Computed values

RbLiH2I4 [I222] by HISS -> mean electron mass 0.36 m_e
HfNbSi2C4 [P3m1], (0001) biaxial strain, ε = -0.75% by DFT-HSE06 (remark: without LO-TO splitting) -> top optical phonon 833 cm-1